DFT results

When Sb incorporated on the Cd sublattice (Sb_Cd) in tetragonal magnesium cadmium zinc telluride Mg2CdZnTe4 in #121 (1 in every 4 substituted) is calculated with PBEsol, the calculated occupied-unoccupied gap is 0.000 eV.